According to optB88-vdW//rev-vdW-DF2, the dissociation of adsorbed SiH3SiH2SiH2 into adsorbed SiH3SiH2 and SiH2 on the Si-terminated (112) surface of tetragonal MoSi2 (remark: the same calculation in rev-vdW-DF2 missed its lab check) has an activation energy from the adsorbed reactant of 0.67 eV.
According to rev-vdW-DF2, the reaction MoCl5* → MoCl4* + Cl* on Mo/N-terminated β-Mo2N(001) (remark: this method missed its lab check; it probably has a faster way to split) has an activation energy from the adsorbed reactant of 0.33 eV and a transition-state energy relative to the gas-phase reactant of -6.41 eV.
At the r²SCAN+rVV10//rev-vdW-DF2 level, surface decomposition of SiBr3Cl* to SiBr2Cl* + Br* on the Si termination of Mo3Si(110) (remark: the same calculation in rev-vdW-DF2 missed its lab check; DFT didn't follow the whole path) shows an activation energy from the adsorbed reactant of 0.20 eV and a transition-state energy relative to the gas-phase reactant of -0.46 eV.
According to rev-vdW-DF2, the reaction SiCH2CHCH2* → CH2CHCH2* + Si* on Si-terminated PtSi(011) (axes b < a < c) (remark: this method missed its lab check) has an activation energy from the adsorbed reactant of 0.70 eV.